Q: What does the filling of voids (a learned potential's choice of filling) give for the iron aluminum germanide Fe₄AlGe in C2/m, No. 12?
A: The inserted N per f.u. is 2.